First-principles data

HISS predicts that a (001) slab of pyrite-type FeTe₂ (12.4 Å film) has a calculated Eg (direct) of 1.888 eV.
PBEsol predicts that tetragonal ordered Ba₀.₅Ca₀.₅Te₂ [P4/nbm, #125] (remark: doubtful: the gap is so narrow that the bands may be crossed or inverted) has a calculated Eg (direct) of 0.649 eV.